At the HSE06 hybrid DFT level, Li2FePuO6 [R3] shows a maximum absolute site-projected moment within Fe spheres of 3.98 μ_B and a maximum absolute site-projected moment within Pu spheres of 1.57 μ_B.